Calculated properties

At the SevenNet-l3i5 (machine-learned potential) level, hexagonal C2Hf4InSb (P-6m2, No. 187) shows a bulk modulus B_0 of 129 GPa.
At the HSE06 level, hexagonal ordered ZrIrIn0.5Al0.5 (P-6m2, No. 187) shows a mean density of states in a window of roughly ±0.2 eV centred on E_F of 0.368 states/eV per atom.
At the PBEsol level, IrCuAl2 (Cmme) (-2.4% uniaxial strain along [010]) shows a volume per atom of 13.1 Å³/atom.
At the r²SCAN+rVV10 level, SnSi3O6 (R3) (remark: doubtful: two programs disagree under rev-vdW-DF2) shows a directional harmonic mean hole mass ⟨1/m_h*⟩⁻¹ of 0.484 mₑ.